DFT results

With PBEsol, we obtain for monoclinic Ag$_{2}$O$_{6}$TeZn$_{2}$ [C2/m, no. 12] a shortest Ag–X distance (X in the first shell) of 2.078 angstrom and a d$_{max}$ from Ag to its first coordination shell of 2.078 angstrom.